First-principles data

At the r2SCAN ΔSCF level, Sc_Hf-Mg_Hf in ordered Hf0.5Zr0.5O2 (Pc) (polar orthorhombic phase, Hf and Zr in alternate (001) planes, charge -1, atom: Sc with 7 O at 2.10 to 2.37 Å, part of the defect) (remark: such values missed their lab check, which had only other elements) shows a core-level Sc 2p binding-energy shift (relative to Sc on Hf's site at charge -1) of 0.04 eV, an initial-state part of the Sc 2p shift (relative to Sc on Hf's site at charge -1) of 0.06 eV and a final-state (screening) part of the Sc 2p shift (relative to Sc on Hf's site at charge -1) of -0.02 eV.
According to HSE06 ΔSCF on r2SCAN geometries, Sc on Zr's site next to Si on Zr's site in monoclinic ZrO2 (P21/c) (charge -1, atom: Sc with 7 O at 2.06 to 2.33 Å, part of the defect) (remark: such values missed their lab check, which had only other elements) has a core-level Sc 2p binding-energy shift (relative to Sc on Zr's site at charge -1) of 0.00 eV.
At the HSE06 ΔSCF on r2SCAN geometries level, H_i-Sc_Al in w-AlN (charge -1, atom: Sc with 1 H at 1.83 Å and 4 N at 2.07 to 2.12 Å, part of the defect) (remark: such values missed their lab check, which had only other elements) shows a core-level Sc 2p binding-energy shift (relative to Sc on Al's site at charge 0) of -0.93 eV.
According to HSE06 ΔSCF on r2SCAN geometries, O_i-Sc_Si in 4H-CSi (P63mc) (4H polytype, charge -3, on the Si site with 4 C at 1.88 to 1.89 Å, atom: Sc with 1 O at 1.98 Å and 4 C at 2.15 to 2.23 Å, part of the defect) (remark: such values missed their lab check, which had only other elements) has a core-level Sc 2p binding-energy shift (relative to Sc on Si's site at charge -1) of -0.89 eV.
At the r2SCAN ΔSCF level, Sc_Hf-Sc_Hf in monoclinic HfO2 (P21/c) (charge 0, atom: Sc with 6 O at 2.06 to 2.25 Å, part of the defect) (remark: such values missed their lab check, which had only other elements) shows a core-level Sc 2p binding-energy shift (relative to Sc on Hf's site at charge -1) of 0.29 eV, an initial-state part of the Sc 2p shift (relative to Sc on Hf's site at charge -1) of 0.30 eV and a final-state (screening) part of the Sc 2p shift (relative to Sc on Hf's site at charge -1) of -0.01 eV.